Within DFT-PBEsol, Li4S3OH4 in Pm (remark: doubtful: the cell and its end members may not have kept one structure) is found to have an enthalpy of mixing ΔH<sub>mix</sub> from the Ama2 end members LiOH and LiSH of 18.91 meV per atom.